Computed values

compound  symmetry  system  theory  remark  result
cadmium(II) telluride  F-43m  shear plane (111), shear direction [-1-12], remaining stresses zero  DFT-r2SCAN  -  relative change in shear-plane spacing at 21% shear strain 0.8 %; relative change in shear-plane spacing at 24.5% shear strain 1.2 %
SiHCl$_{3}$* → SiCl$_{3}$* + H* on Ni/Si-terminated NiSi(111) with 1.3 iPr-amd per nm²  -  1.54 nm² cell, iPr-amd: N,N'-diisopropylacetamidinate  r2SCAN+rVV10//rev-vdW-DF2  the same calculation in rev-vdW-DF2 missed its lab check on clean surfaces' barriers; the layer rearranges into a higher form than its reference, and a lower one may exist  intrinsic activation energy of the surface step, from the adsorbed reactant 0.48 eV; transition-state energy relative to the gas-phase reactant -0.03 eV
O interstitial near the amorphous Al$_{2}$O$_{3}$/bixbyite In$_{2}$O$_{3}$(001) interface  -  interface 2, 2.7 Å into a-Al$_{2}$O$_{3}$, bonds to 1 Al + 1 In + 1 O (q = +2) and to 2 Al + 2 In (q = -2)  DFT-HSE06  one site in one model; the defect moves or rebonds away from this site; its depth differs with its charge  total spin moment in charge state -2 0.00 μ_B; d$_{min}$ of the O atom (bond to Al, q = -2) 1.833 Å; IAO partial charge on O (charge state -2) -0.87 e
amorphous In-Ga-Zn oxide (In:Ga:Zn = 5:1:3)  -  Zn atom (bonded to 5 O; 3.63 Å from the defect) at an O vacancy (charge 0; the missing O was bonded to 1 In, 1 Ga and 1 Zn; nearest metals Ga at 1.4 Å, Zn at 1.6 Å, In at 2.1 Å, Zn at 3.3 Å and Zn at 3.4 Å)  DFT-r2SCAN  not checked against measurements; a learned potential made the glass; with the core hole its sign may differ  Zn 1s binding energy shift without final-state effects, relative to the Zn average in the defect-free film -0.18 eV; ΔE$_{B}$(Zn 1s, initial state) with respect to the same site in the defect-free cell 0.04 eV
all-amorphous HfO$_{2}$-on-InGaZn$_{4}$O$_{7}$ stack  -  added F atom (bonded to 1 Hf at 2.11 Å and 1 Zn at 2.17 Å with an angle of 129°; 0.5 Å into the amorphous InGaZn4O7 from the interface) at an O vacancy with added 2 F (charge 0; 1.3 Å into the amorphous InGaZn4O7 from the interface) in a stack  DFT-HSE06  one small model of the interface  ground-state IAO charge of F -0.60 e
4H-carborundum  -  Hg dopant on a Si site, 4H polytype, charge -2, on the Si site with 4 C at 1.89 to 1.90 Å, atom: C with 3 Si at 1.80 to 1.81 Å and 1 Hg at 2.18 Å, 2.2 Å from the defect  PBEsol ΔSCF on r2SCAN geometries  such values missed their lab check  C 1s BE shift referenced to the same crystallographic site in the pristine host -1.63 eV; C 1s core-level shift with respect to the site-averaged pristine bulk value -1.60 eV
N$_{2}$H$_{4}$* → 2 NH$_{2}$* on CO-precovered Ir(111) (7.8 CO/nm²)  -  supercell area of 1.03 nm²  rev-vdW-DF2  this method missed its lab check on clean surfaces' barriers; the layer rearranges into a higher form than its reference, and a lower one may exist; any barrier to entering the layer is left out; the saddle is mainly another motion than the bond's breaking  transition-state energy relative to the gas-phase reactant -0.78 eV
Re4 cluster on Cu(111)  -  lowest-energy structure found, unreacted with the surface  DFT-PBEsol  the same calculation in r2SCAN+rVV10 missed its lab check  binding energy per atom relative to isolated adatoms (positive = bound) 2.86 eV; adatom detachment energy (one atom, final state an isolated adatom) 4.37 eV; formation energy per atom with respect to bulk metal 2.60 eV; per-atom atomization energy of the supported cluster, to free atoms and the bare surface 6.18 eV; splitting energy into 2-atom + 2-atom adsorbed clusters 4.43 eV